Calculated properties

GGA-PBEsol gives an ultrathin sheet of monoclinic CoNiO4 [P2/m] (2L) a net spin moment of 0.16 μB/atom.
GGA-PBEsol gives a (11-20)-oriented surface of hexagonal FeCo2 [P-6m2] (film thickness 4.9 Å) a net spin moment of 2.07 μB/atom.
GGA-PBE gives a (110)-oriented surface of tetragonal RhCoAl2 [P4/mmm] (film thickness 8.3 Å) a net spin moment of 0.08 μB/atom.
GGA-PBE predicts that a (110) film of W (about 11 Å thick, with Ti for the outermost W) has a net spin moment of 0.23 μB/atom.